First-principles data

r2SCAN+rVV10 with HSE06 band edges predicts that Dy on Cd's site in MgCd7Te8 (space group F-43m) (site 4b at 0.5 0.5 0.5, in the growth that favours it most) has a formation energy with Fermi level in mid gap of 0.86 eV.